{"formula": "gas-phase reaction TaBr3I2 + HI → TaBr2I3 + HBr", "xc": "PW6B95-D3(BJ)//ωB97X-D3(BJ)", "remark": "the same calculation in ωB97M-V missed its lab check on transition metals' reaction enthalpies", "molar reaction enthalpy ΔrH at T = 298 K [kJ mol⁻¹]": 8.3}